First-principles data

* Hf<sub>2</sub>Zr<sub>2</sub>N<sub>3</sub> (No. 12): r2SCAN unscreened plasma energy of free electrons 4.14 eV, least unscreened plasma energy over polarisations 3.74 eV, lowest plasmon 14.58 eV, plasmonic quality −ε1/ε2 at 633 nm 0.15, sunlight absorbed by an opaque piece 40 %, daylight through a 10 nm film 23 %
* Mg<sub>7</sub>Rh<sub>2</sub>Sn<sub>2</sub> (No. 71): r2SCAN interband ε2 (3 eV) 13, interband ε2 (5 eV) 5.3
* CsBeVO<sub>4</sub> (No. 62): r2SCAN hole mass (along b) 1.2 m_e, hole mass (along c) 1.4 m_e
* V<sub>2</sub>WRu<sub>9</sub> (No. 160): r2SCAN volume 13.7 Å³ per atom
* BaGaBi (No. 156): r²SCAN+rVV10 gap slope with pressure -2.4 meV/GPa, calculated gap slope with log volume 0.09 eV, calculated least direct gap slope with log volume 0.20 eV, hydrostatic bulk modulus 36.5 GPa
* Ti<sub>4</sub>MoC<sub>4</sub> (No. 87): r2SCAN unscreened plasma energy of free electrons 3.83 eV, least unscreened plasma energy over polarisations 3.67 eV, lowest plasmon 12.04 eV, sunlight absorbed by an opaque piece 47 %, daylight through a 10 nm film 27 %, width of hyperbolic range 0.00 eV
* NiP2 (Pnnm): r2SCAN bulk modulus 153 GPa
* C<sub>19</sub>H<sub>15</sub>FeNO<sub>3</sub> (No. 2): r²SCAN+rVV10 mean Bader charge (N) 0.36 e, mean Bader charge (H) 0.09 e, mean Bader charge (Fe) 0.84 e, mean Bader charge (C) -0.02 e, mean Bader charge (O) -0.74 e